Simulation summary

Experiment gives CdSnO3 (phase not stated) a bulk modulus of 185 GPa.
Q: What does r2SCAN give for ilmenite cadmium metastannate?
A: The bulk modulus K is 152 GPa.

Q: What does r2SCAN give for Al1 Zn2 Zr2 (Fdd2)?
A: The bulk modulus K is 116 GPa.

Q: What does r2SCAN give for Mo1 Ni1 P2 (P63/mmc)?
A: The bulk modulus K is 200 GPa.

Task: estimate the r2SCAN result for Fe1 Mo4 Ta5 (P4/mmm).
Answer: bulk modulus K 232 GPa

Task: estimate the r²SCAN+rVV10 result for Ag3 La2 Na1 Te8 (P4mm).
Answer: bulk modulus K 39 GPa

Task: estimate the r2SCAN result for ordered ZrSn0.25Si1.75 (P-1).
Answer: bulk modulus K 121 GPa

Q: What does r²SCAN+rVV10 give for I1 Na3 S1 (Pnma)?
A: The bulk modulus K is 23 GPa.

Q: What does r2SCAN give for Fe8 Ru1 Se15 (R3)?
A: The bulk modulus K is 125 GPa.